{"compound": "monoclinic RbCuAu2S2 (rubidium copper gold sulfide)", "space_group": "C2/m, monoclinic", "method": "r²SCAN+rVV10", "magnitude of e²qQ/h at the Cu site [MHz]": 39.3, "highest zero-field quadrupole resonance frequency of the Cu nuclei [MHz]": 19.7, "principal component of the electric field gradient at the sulfur site [×10²¹ V/m²]": -6.31, "asymmetry parameter of the electric field gradient at S": 0.18, "magnitude of e²qQ/h at the S site [MHz]": 10.6, "highest zero-field quadrupole resonance frequency of the S nuclei [MHz]": 5.33}
{"compound": "Li2YCl5", "space_group": "Cmcm", "method": "r²SCAN+rVV10", "⟨q_Bader⟩(Li) [e]": 0.92, "⟨q_Bader⟩(Y) [e]": 2.19, "⟨q_Bader⟩(Cl) [e]": -0.80}
{"compound": "tetragonal La-Al compound LaAl4", "space_group": "I4/mmm, tetragonal", "method": "DFT-r2SCAN", "principal component of the electric field gradient at the lanthanum site [×10²¹ V/m²]": 4.17, "asymmetry parameter of the electric field gradient at La": 0.00, "magnitude of e²qQ/h at the La site [MHz]": 20.8, "highest zero-field quadrupole resonance frequency of the La nuclei [MHz]": 4.45}
{"compound": "orthorhombic ErNiC2 (erbium nickel carbide)", "space_group": "Amm2, orthorhombic", "method": "DFT-r2SCAN", "mean Bader atomic volume of erbium [Å³]": 13.7, "mean Bader atomic volume of nickel [Å³]": 12.1, "mean Bader atomic volume of carbon [Å³]": 10.6}
{"compound": "monoclinic C8H4CaO4", "space_group": "P21/c, monoclinic", "method": "r²SCAN+rVV10", "closest H–C contact distance [Å]": 1.08, "closest C–O contact distance [Å]": 1.26, "nearest-neighbour C–C distance [Å]": 1.39, "closest Ca–O contact distance [Å]": 2.32}
{"compound": "orthorhombic Sr2BiInTe5 (strontium bismuth indium telluride)", "space_group": "Cmc21, orthorhombic", "method": "r²SCAN+rVV10", "formation enthalpy [eV per atom]": -1.09}
{"compound": "LaAg2SnSi", "space_group": "I4mm", "method": "DFT-r2SCAN", "interband imaginary permittivity ε″ at 3 eV": 15, "interband imaginary permittivity ε″ at 5 eV": 8.8}
{"compound": "triclinic platinum digermanide", "space_group": "P-1, triclinic", "method": "DFT-r2SCAN", "interband imaginary permittivity ε″ at 3 eV": 19, "interband imaginary permittivity ε″ at 5 eV": 10}
{"compound": "monoclinic MgZn2Te3 (magnesium zinc telluride)", "space_group": "Cc, monoclinic", "method": "GW (G0W0 from r²SCAN)", "calculated bandgap energy [eV]": 3.00}
{"compound": "tetragonal YAsSe", "space_group": "P4/nmm, tetragonal", "method": "DFT-r2SCAN", "nearest-neighbour As–As distance [Å]": 2.76, "closest Y–Se contact distance [Å]": 2.89}
{"compound": "NdPt", "space_group": "Pnma", "method": "DFT-r2SCAN", "partial DOS of Nd 5d states at E_F per eV and Nd atom": 0.69, "partial DOS of Pt 5d states at E_F per eV and Pt atom": 0.11}
{"compound": "hexagonal Nb3Se3S", "space_group": "P63/m, hexagonal", "method": "DFT-r2SCAN", "principal component of the electric field gradient at the niobium site [×10²¹ V/m²]": -3.30, "asymmetry parameter of the electric field gradient at Nb": 0.06, "magnitude of e²qQ/h at the Nb site [MHz]": 25.6, "highest zero-field quadrupole resonance frequency of the Nb nuclei [MHz]": 4.26, "principal component of the electric field gradient at the selenium site [×10²¹ V/m²]": 3.77, "asymmetry parameter of the electric field gradient at Se": 0.65}
{"compound": "V6Mo3Mn", "space_group": "P21/m", "method": "DFT-r2SCAN", "V 3d orbital occupancy per atom": 3.9, "E_F-referenced center of mass of the occupied V 3d partial DOS [eV]": -1.58, "Mo 4d orbital occupancy per atom": 5.4, "E_F-referenced center of mass of the occupied Mo 4d partial DOS [eV]": -2.23, "Mn 3d orbital occupancy per atom": 5.8, "E_F-referenced center of mass of the occupied Mn 3d partial DOS [eV]": -2.26}
{"compound": "cubic Ca4Sb6O19", "space_group": "I23, cubic", "method": "DFT-r2SCAN", "mean Bader atomic volume of calcium [Å³]": 13.5, "mean Bader atomic volume of antimony [Å³]": 8.8, "mean Bader atomic volume of oxygen [Å³]": 15.0}
{"compound": "monoclinic Ni2SiP", "space_group": "P21/c, monoclinic", "method": "DFT-r2SCAN", "interband imaginary permittivity ε″ at 3 eV": 11, "interband imaginary permittivity ε″ at 5 eV": 14}
{"compound": "monoclinic C11H15CrN2O10", "space_group": "C2/c, monoclinic", "method": "r²SCAN+rVV10", "total magnetic moment per atom [μB/atom]": 0.00}